Calculated properties

## Hf$_3$Zr$_3$As$_3$P$_2$N (Cm)
optB86b-vdW results
remark: doubtful: it includes the strain energy of another functional's geometry
mixing energy relative to HfZrAsP and HfZrAsN in the R3m structure: 42.94 meV per atom